Computed values

## Hg₂MgSeTe₂ (P3m1), +2.25% [0001]/[11-20] shear strain
PET-OMAD-S+D3(BJ) (machine-learned potential) results
E_strain: 0.440 meV/atom
shear component of the stress tensor: 0.202 GPa